Computed values

[r2SCAN meta-GGA] orthorhombic ordered ZrVGe0.75Si0.25 (Pmmn): largest atomic magnetic moment = 0.77 Bohr magnetons, magnetization = 0.00 T, absolute spin polarisation at the Fermi level = 0.00 %, magnetic energy difference ΔE = E_other − EFM (lowest-energy other order) = -6 meV per magnetic atom
[HSE06 hybrid DFT] rhombohedral CrIn2FeO6 (R3): largest atomic magnetic moment = 4.03 Bohr magnetons, magnetization = 0.21 T, magnetic energy difference ΔE = E_other − EFM (lowest-energy other order) = -10 meV per magnetic atom
[r²SCAN+U] tetragonal Fe2Ba2As4O11 (I4/mcm): largest atomic magnetic moment = 3.72 Bohr magnetons, magnetization = 0.00 T, magnetic energy difference ΔE = E_other − EFM (lowest-energy other order) = -178 meV per magnetic atom
[r²SCAN+U+rVV10] triclinic W6AgLa6Ca2Ba6O36 (P-1) (remark: the magnetic order is undecided): largest atomic magnetic moment = 0.44 Bohr magnetons, magnetization = 0.01 T, magnetic energy difference ΔE = E_other − EFM (lowest-energy other order) = 0.0 meV per magnetic atom
[r2SCAN meta-GGA] monoclinic La5Ge3 (C2/m) (remark: the magnetic order is undecided): largest atomic magnetic moment = 0.10 Bohr magnetons, magnetization = 0.00 T, absolute spin polarisation at the Fermi level = 0.00 %
[r2SCAN meta-GGA] tetragonal VAs2 (I4/mcm): largest atomic magnetic moment = 1.46 Bohr magnetons, magnetization = 0.00 T, absolute spin polarisation at the Fermi level = 0.00 %, magnetic energy difference ΔE = E_other − EFM (lowest-energy other order) = -110 meV per magnetic atom
[r2SCAN meta-GGA] tetragonal Al6TiSc2 (I41/amd) (remark: the magnetic order is undecided): largest atomic magnetic moment = 0.51 Bohr magnetons, magnetization = 0.00 T, absolute spin polarisation at the Fermi level = 0.00 %, magnetic energy difference ΔE = E_other − EFM (lowest-energy other order) = -3 meV per magnetic atom
[r²SCAN+U] triclinic Fe2P2O7 (P-1): largest atomic magnetic moment = 3.42 Bohr magnetons, magnetization = 0.00 T, magnetic energy difference ΔE = E_other − EFM (lowest-energy other order) = -3 meV per magnetic atom